W$_{2}$Ni (Cmmm) by DFT (r2SCAN) → density of electronic states g(E) within roughly 0.2 eV on either side of the Fermi level 0.695 states/eV per atom
W2Ga (I4/mcm) by hybrid DFT (HSE06) → density of electronic states g(E) within roughly 0.2 eV on either side of the Fermi level 0.435 states/eV per atom
NiAlGa (Amm2) by r2SCAN+rVV10 → density of electronic states g(E) within roughly 0.2 eV on either side of the Fermi level 0.359 states/eV per atom
MnGaSi (I4/mmm) by DFT-PBEsol → density of electronic states g(E) within roughly 0.2 eV on either side of the Fermi level 0.662 states/eV per atom